Formula & Symmetry & Method & Average longitudinal optical (LO) phonon energy [meV] \\
\hline
Zn2SnGeAs4 & I-4 & r2SCAN meta-GGA & 30 \\
GaSnIrS$_2$ & Cm & r2SCAN meta-GGA & 30 \\
YScO2Te & P21/m & r2SCAN meta-GGA & 44 \\
BaP$_4$Te$_2$ & Pnma & r²SCAN+rVV10 and r²SCAN & 13 \\
LiBa$_4$Sb$_3$O$_{12}$ & Im$\bar{3}$m & r2SCAN meta-GGA & 55 \\
YCuS$_2$ & P2/m & r2SCAN meta-GGA & 36 \\
GeSeS & P2$_1$/c & r²SCAN+rVV10 and r²SCAN & 34 \\
MgZrN2 & Pnma & r2SCAN meta-GGA & 79 \\
BaSrTi$_2$N$_4$ & P4mm & r2SCAN meta-GGA & 61 \\
SrCaMgBi$_2$ & Cmc2$_1$ & r²SCAN+rVV10 and r²SCAN & 17 \\
NaAg(CN)$_2$ & C2/c & r2SCAN meta-GGA & 26 \\
YCuSnS3 & Ama2 & r2SCAN meta-GGA & 31 \\
MgZn4Te5 & P3m1 & r²SCAN+rVV10 and r²SCAN & 27 \\
Sr2IrNbO6 & C2/m & r2SCAN meta-GGA & 61 \\
Sb$_2$Te$_5$ & C2/m & r²SCAN+rVV10 and r²SCAN & 14 \\
Be$_2$Sn$_2$As$_3$P & C2 & r2SCAN meta-GGA & 33 \\
Zn2SnSiN4 & Pmn21 & r2SCAN meta-GGA & 81 \\
GeO & Pca21 & r²SCAN+rVV10 and r²SCAN & 67 \\
Ba$_2$Ag$_2$AsP & P$\bar{6}$m2 & r²SCAN+rVV10 and r²SCAN & 22 \\
ScTiTaO$_6$ & P4$_2$nm & r2SCAN meta-GGA & 89 \\
hexagonal GaTe & P63/mmc & r²SCAN+rVV10 and r²SCAN & 25 \\
Mg$_3$Nb$_6$O$_{11}$ & P$\bar{3}$m1 & r2SCAN meta-GGA & 76 \\
Y$_2$ZnO$_4$ & C2/m & r2SCAN meta-GGA & 59 \\
La$_4$O$_4$SeS$_2$ & Amm2 & r2SCAN meta-GGA & 42 \\
Ca$_4$OCl$_6$ & P6$_3$mc & r2SCAN meta-GGA & 37 \\
Ca$_2$RhNbO$_6$ & P2$_1$/c & r2SCAN meta-GGA & 75 \\
InGeNbO$_6$ & P4$_2$nm & r2SCAN meta-GGA & 83 \\
Ag$_2$B$_2$SeS$_3$ & C2 & r2SCAN meta-GGA & 36 \\
beta-cadmium diphosphide & - & r2SCAN meta-GGA & 25 \\
FeZrTe & F-43m & r2SCAN meta-GGA & 39 \\
Ca$_2$Mg$_2$As$_3$ & C2/m & r2SCAN meta-GGA & 28 \\
BiHfSbO$_6$ & P$\bar{3}$1c & r2SCAN meta-GGA & 57 \\